Computed values

1. trigonal LuZnKH6 [P3m1]: r2SCAN meta-GGA (remark: doubtful: it relaxed to a cell whose proportions differ from the given one's by over 8%) volume 11 Å³ per atom
2. Ti4Hf4CN7 [Amm2]: DFT (PBEsol) D(E) averaged from about 0.4 eV below to about 0.4 eV above EF 0.331 states/eV per atom
3. Ca2HgSb [Fm-3m], +2% biaxial strain in the (111) plane: DFT-LDA volume 26 Å³ per atom
4. rhombohedral AlRuTi5C3 [R3m], +1% uniaxial strain along [0001]: MACE-MPA-0 (machine-learned potential) volume 13 Å³ per atom
5. tetragonal Ti2Sr2Sb2OF2 [I4/mmm], +0.5% biaxial strain in the (001) plane: PET-OMat-S (machine-learned potential) strain energy 0.520 meV/atom, mean in-plane stress (negative in compression) 0.789 GPa
6. trigonal GaInNAs [P3m1], +3% uniaxial strain along [0001], other dimensions held: DFT (PBEsol) D(E) averaged from about 0.2 eV below to about 0.2 eV above EF 0.125 states/eV per atom, strain energy 8.382 meV/atom, uniaxial stress (tension positive) 4.987 GPa
7. cubic ordered Sn0.25Si0.75C [P-43m], -0.5% biaxial strain in the (111) plane: DFT (PBEsol) hole effective mass (harmonic mean over directions) 0.592 m0, strain energy 0.944 meV/atom, mean in-plane stress (negative in compression) -2.536 GPa
8. Bi3AlO6 [R3], +3% biaxial strain in the (0001) plane: DFT (PBE) strain energy 15.21 meV/atom, mean in-plane stress (negative in compression) 5.704 GPa